Calculated properties

G0W0@ωB97X-D3(BJ)//ωB97X-D3(BJ) predicts that gaseous MoCp2(OMe)2 (name: bis(cyclopentadienyl)dimethoxomolybdenum) (remark: not checked against measurements) has a negative of the energy of occupied level 7 relative to vacuum, counted from the highest, degenerate levels grouped of 10.3 eV, a negative of the energy of occupied level 8 relative to vacuum, counted from the highest, degenerate levels grouped of 12.6 eV, a negative of the energy of occupied level 9 relative to vacuum, counted from the highest, degenerate levels grouped of 12.7 eV, a negative of the energy of occupied level 10 relative to vacuum, counted from the highest, degenerate levels grouped of 13.2 eV, a negative of the energy of occupied level 11 relative to vacuum, counted from the highest, degenerate levels grouped of 13.3 eV and a negative of the energy of occupied level 12 relative to vacuum, counted from the highest, degenerate levels grouped of 13.6 eV.
DFT (PBEsol) gives the band of the antisymmetric N-C stretch of CH3 bonded to N (mixed with the rock of CH3 bonded to N; the higher in wavenumber of 2 such; one mode per cell) at the reacting site before the step SiMe3* → SiMe2* + Me* (earlier: SiMe3(NMe2) dissociates at its bond to NMe2) on clean Ir(111) surface (A_cell = 1.0 nm²) (remark: such values missed their lab check in r2SCAN+rVV10) a harmonic vibrational frequency of 1124 cm⁻¹.
DFT (PBEsol) gives W substituting for Al at the Σ3 (111)[1-10] symmetric tilt grain boundary in CsCl-type RuAl (areal solute density 1.62 atoms/nm²) (remark: not checked against measurements; the solute's site lies off the boundary plane) a segregation energy from the same sort of site in bulk RuAl (negative if bound) at the most stable site of 0.61 eV.
DFT (LDA) predicts that (Mg, Ta) co-doped BaZrO3 perovskite (1 Mg and 2 Ta on Zr sites per 8 f.u.) (lowest-energy ordering found, zero-stress cell, space group P4/m, pseudocubic lattice parameters a ≤ b ≤ c, single domain at 0 K under fixed strain) (remark: the same calculation in r2SCAN+rVV10 missed its lab check) has a mean zero-frequency dielectric permittivity ε(0) of 48.6, a static k-value in the a direction of 50.3, a static εr along b of 50.3 and a static relative permittivity along the c axis of 45.4.
ωB97X-D3(BJ) gives gaseous ScEt3⁺ (doublet, cation of: triethylscandium) a zero-point energy of 5.121 eV.
DFT (r2SCAN) gives an O atom (bonded to 3 In and 1 Zn; 3.31 Å from the defect) at an O vacancy holding one H (charge -1; as H on metal; the missing O was bonded to 3 In; nearest metals In at 1.7 Å, In at 2.0 Å, In at 2.3 Å, In at 2.9 Å and Zn at 3.4 Å) in amorphous In-Zn-O with In:Zn = 5:1 (remark: such values missed their lab check; a learned potential made the glass; the structure isn't a minimum in HSE06; it may ionize in a larger cell; metals trap two of the electrons, and in HSE06 such forms are almost never as stable as charge +1) a C_Q (e²qQ/h) of ¹⁷O of 1.59 MHz and an electric-field-gradient (EFG) asymmetry η of 0.68.
RPBE//r2SCAN+rVV10 gives the etch step (*Si)SiH3 + *Si-H → *Si-*Si + SiH4(g) (SiH4 leaving, with a neighbour's H; once the site has reacted with 2 H2) on Si(110) surface with each topmost Si atom bonded to one H atom (1.25 nm² slab model) (remark: r2SCAN+rVV10 missed its lab check on barriers; a higher saddle may lie on the way; may include the relief of strain in an etched pit; the saddle covers only part of the step) an Ea,rev (from adsorbed products) of 1.58 eV.
r2SCAN+rVV10 gives a 4-cation-layer (10-10) free-standing slab of La2O3 in the hexagonal P-3m1 phase (indexed with a = 3.9 Å, b = 3.9 Å, c = 6.1 Å, (2×1) slab, each surface with 2 adsorbed HF per 48 Å²) (remark: not checked against measurements) an average bond length of surface OH bridging 2 metal atoms of 2.42 Å and a mean QTAIM charge of surface OH with 2 nearest-neighbour cations of -0.74 e.
DFT (r2SCAN) predicts that N on O's site next to Sc on Hf's site in monoclinic HfO2 in P21/c (in its lowest form at each charge) (remark: the pair may not be bound; not checked against measurements) has a minimum eigenvalue of the elastic dipole tensor P(q = -2), electron chemical potential at the VBM (positive for a defect that expands the host) of 1.2 eV, an intermediate principal double-force moment of the defect (elastic dipole, positive = expansive), charge -2, Fermi level at the top of the valence band of 3.2 eV and a P_max(q = -2, EF = E_VBM), largest eigenvalue of the elastic dipole tensor (positive = expansion) of 11.3 eV.
DFT (r2SCAN) predicts that polar orthorhombic (Pca21) Hf0.5Zr0.5O2 with Be on 3.12% of the cation sites and compensating vacancies on 1.56% of the O sites (clamped to the polar phase's (001) plane at -2% biaxial strain, in its own lowest orientation, one quasi-random Zr16Hf15BeO63 cell) (remark: not checked against measurements) has a film energy relative to the polar orthorhombic phase (Pca2_1) film of -23.9 meV per formula unit.
LAK ΔSCF on r2SCAN geometries predicts that an In atom (with a share of the trapped electrons; neighbours O at 2.11, 2.14, 2.23 and 2.51 Å; nearest metal Zn at 2.83 Å; 1.56 Å from the defect) at an O vacancy with one H 3.3 Å away (charge -1; as H on metal; the missing O was bonded to 2 In and 2 Zn; the metals nearest to the vacant site are In at 1.6 Å, Zn at 1.8 Å, Zn at 2.0 Å, Zn at 2.3 Å and Zn at 3.6 Å) in amorphous multicomponent oxide with In, Ga and Zn cations in a mole ratio of 5:1:6 (remark: not checked against measurements; a learned potential made the glass; it may ionize in a larger cell; metals trap two of the electrons, and in HSE06 such forms are almost never as stable as charge +1; without the cell's charged background, about 0.2 eV higher per unit of positive charge) has a ΔBE(In 3d) relative to the In mean in the defect-free film of -0.36 eV.
DFT (r2SCAN) predicts that Li diffusion by exchange with a vacancy in hexagonal ZrB2 in No. 191 (occupying the Zr lattice site, associated with a missing Zr atom) has a Bader charge on Li at the saddle point of 0.85 e, a m_Li at the TS of 0 μ_B, a saddle-point relaxation volume of -1.7 Å3, a shortest Li–B separation in the transition-state geometry of 2.28 Å and a shortest Li–Zr separation in the transition-state geometry of 2.61 Å.
r2SCAN molecular dynamics predicts that the recoil ejection of NH3 from the surface of GaN(0001) with three of every four top Ga atoms bonded to NH2 and the fourth to NH3 (NH3 launched as a whole along the outward normal, its N having 1 bond to surface Ga and lying 0.55 Å below the outermost atom, 1.05 nm² surface cell, T = 0 K) (remark: not checked against measurements; may be off, as the trajectory didn't conserve energy well; the threshold for a recoil of one of its atoms alone could be quite different) has a recoil energy at the ejection threshold of 2.47 eV and a ratio of the threshold recoil energy Tth to the fixed-atom removal energy E_rem of 1.05.
HSE06 ΔSCF predicts that an N atom (bonded to 3 Si at 1.74 to 1.80 Å; 1.5 Å from the defect's centre; 4.6 Å into the amorphous Si2N2O from the interface) at an N vacancy (charge +1; 4.6 Å into the amorphous Si2N2O from the interface) in a stack of (001)Si/Si2N2O structure (remark: atoms' shifts narrowly missed their lab check; one small model of the interface) has a N 1s binding energy shift relative to the average inside the defect-free amorphous Si2N2O of 0.60 eV.
TASK on r2SCAN+rVV10 geometries gives Cl-substituted 2H-WSe2 (P63/mmc, 6.25% of the Se sublattice, 2.0×10²¹ dopants/cm³) (layered bulk, neutral dopants in a periodic supercell, undoped r2SCAN+rVV10 lattice parameters, without SOC) (remark: not checked against measurements) a magnetic moment per dopant atom of 0.51 μ_B, a Cl local moment of 0.02 μ_B and a magnetization on the sites adjacent to Cl of 0.54 μ_B.
r2SCAN on r2SCAN+rVV10 geometries predicts that the reaction Ge-Se + H2S → Ge-SH + H-Se of one molecule with one Ge-Se bond in amorphous GeSe2 (at one 2.4 Å bond picked for a low transition state, with the attacked Ge bonded to 4 Se, and the leaving Se to 2 Ge at an angle of 81° to the bond) (remark: barely checked against measurements; a learned potential made the glass; probably about 0.2 eV too low, to judge by coupled cluster on molecules) has a reaction barrier measured from the free molecule and the empty glass of 0.92 eV and an Ea (from the molecule's lowest state next to the bond) of 1.07 eV.